We ran DFT (PBE) on FeCo (Cmmm, No. 65) (remark: doubtful: it includes the strain energy of another functional's geometry) and found that its structural energy difference relative to the I41/amd form is -65.48 meV atom⁻¹.
When CdCu$_2$O$_4$ (R3m, No. 160) is calculated with SevenNet-0 (machine-learned potential), the structural energy difference relative to the I41/amd form is 108.7 meV atom⁻¹.
We ran optB86b-vdW on CuCl (Pm-3m) (remark: doubtful: it includes the strain energy of another functional's geometry) and found that its structural energy difference relative to the I41/amd form is 373.0 meV atom⁻¹.
We ran PBE+D3 on LaNaS$_2$ (I4$_1$/amd, No. 141) (initial structure: Fdd2) (remark: doubtful: it includes the strain energy of another functional's geometry) and found that its structural energy difference relative to the I41/amd form is 0.04 meV atom⁻¹.
When Lu$_2$MgS$_4$ (I$\bar{4}$2d, No. 122) is calculated with MACE-MPA-0+D3(BJ) (machine-learned potential), the structural energy difference relative to the I41/amd form is 41.92 meV atom⁻¹.
We ran r2SCAN+D3(BJ) on ice XI (H$_2$O) and found that its structural energy difference relative to the I41/amd form is -10.82 meV atom⁻¹.